r2SCAN+rVV10 on rev-vdW-DF2 geometries predicts that an ordered monolayer of the thiol C6HF5S (R-SH → RS* + ½ H2, R = pentafluorophenyl) on pristine (100) face of TiN (packing density 2.8 molecules/nm², 1 per supercell) (remark: not checked against measurements) has a ΔE_rxn per molecule (vs uncoated surface + gas, negative if favourable) of -1.99 eV and a WF of the uncoated surface of 2.80 eV.
BEEF-vdW on rev-vdW-DF2 geometries gives an ordered monolayer of the carboxylic acid C19H38O2 (R-COOH → RCOO* + H*, R = octadecyl, H* on a surface anion) on bare SnO2(110) in the rutile structure (packing density 4.66 molecules/nm², 2 per supercell) (remark: not checked against measurements; sensitive to the slab's thickness; not every molecule is bonded to the surface; protons moved, so the layer isn't quite the equation's product) a ΔE_rxn per molecule (vs uncoated surface + gas, negative if favourable) of -2.61 eV.
rev-vdW-DF2 gives an ordered monolayer of the thiol C11H24OS (R-SH → RS* + ½ H2, R = 11-hydroxyundecyl) on bare Ta(110) surface (packing density 4.35 molecules/nm², 1 per supercell) (remark: not checked against measurements) a ΔE_rxn per molecule (vs uncoated surface + gas, negative if favourable) of -3.66 eV, a monolayer formation energy per unit area from the uncoated surface and the gas (negative if favourable) of -15.9 eV/nm² and a WF of the uncoated surface of 4.98 eV.
r2SCAN+rVV10 on rev-vdW-DF2 geometries gives an ordered monolayer of the phosphonic acid C11H25O3P (R-PO(OH)2 → RPO3H* + ½ H2, R = undecyl) on bare Ir(111) surface (packing density 4.49 molecules/nm², 2 per supercell) (remark: not checked against measurements; a thicker slab probably binds a little more strongly) a ΔE_rxn per molecule (vs uncoated surface + gas, negative if favourable) of -2.36 eV.
optB88-vdW on rev-vdW-DF2 geometries predicts that an ordered monolayer of the carboxylic acid C7H6O2 (R-COOH → RCOO* + ½ H2, R = phenyl) on pristine (110) face of NiAl (packing density 3.46 molecules/nm², 2 per supercell) (remark: not checked against measurements) has a ΔE_rxn per molecule (vs uncoated surface + gas, negative if favourable) of -2.06 eV.
rev-vdW-DF2 predicts that an ordered monolayer of the amine C6H7N (R-NH2 → RNH2*, R = phenyl) on uncoated beta-Ga2O3(010) (packing density 1.46 molecules/nm², 1 per supercell) (remark: not checked against measurements; the uncoated surface has a lower, rebuilt form) has a ΔE_rxn per molecule (vs uncoated surface + gas, negative if favourable) of -1.91 eV and a monolayer formation energy per unit area from the uncoated surface and the gas (negative if favourable) of -2.8 eV/nm².
r2SCAN+rVV10 on rev-vdW-DF2 geometries gives an ordered monolayer of the thiol C6H5F9S (R-SH → RS* + ½ H2, R = 1H,1H,2H,2H-perfluorohexyl) on bare Pt(111) surface (packing density 2.5 molecules/nm², 1 per supercell) (remark: not checked against measurements) a ΔE_rxn per molecule (vs uncoated surface + gas, negative if favourable) of -2.41 eV and a WF of the uncoated surface of 5.84 eV.